ScRh2Tl (space group Fm-3m), (331) surface by r²SCAN → surface energy 1.55 J/m^2
orthorhombic Zr3GeSi (space group Cmmm) by r²SCAN → cell volume per atom 19.1 Å3/atom
TaS5 (space group P21/m) by r²SCAN → cell volume per atom 22.4 Å3/atom
wolframite-type WNiO4, neutral oxygen vacancy defect by r2SCANh → change in total cell magnetization due to one vacancy 0.00 Bohr magnetons
monoclinic AlCaNaSi2O7 (space group P21) by r²SCAN → shear modulus of elasticity 49 GPa, Young's modulus 124 GPa
hexagonal ZnMg8N6 (space group P63/mcm) by HSE06 → cell volume per atom 12.4 Å3/atom
orthorhombic InYTe3 (space group Cmc21) by r2SCAN+rVV10 → ρ_calc 5.41 g/cm^3, E_hull (compound itself excluded from the hull) 25 meV per atom, crystal binding energy relative to isolated atoms 3.93 eV per atom
tetragonal AlMo3V4 (space group P4/mmm) by GGA-PBEsol → shear modulus of elasticity 72 GPa, Young's modulus 193 GPa